rutile titanium dioxide (P4<sub>2</sub>/mnm, no. 136), Mo<sub>Ti</sub>, net spin 1 μB at charge +1 and 2 μB at charge 0; HISS (remark: depends on the cell's size; such values missed their lab check); vertical emission energy for radiative capture of an electron by the defect in charge state +1 0.25 eV; E<sub>opt</sub> (vertical), electron photoionization to the conduction band from charge 0 2.36 eV